{"formula": "hexagonal La2O3", "sg": "P-3m1", "case": "Co on La's site, charge -1, spin 3/2, about C3v symmetry, nucleus: Co with 4 O at 2.00 to 2.08 Å, part of the defect and with the most spin", "xc": "DD-PBE0 on HSE06 geometries", "Voronoi atomic spin population ρ [electrons]": 2.717}